Computed values

AgF2H (space group R-3m) by rSCAN => CBM effective mass 0.56 m_0
C6H9N3S2 (space group P2_1), +2.4% equibiaxial strain in (001), other strain components zero by HSE06+D3(BJ) => CBM effective mass 2.57 m_0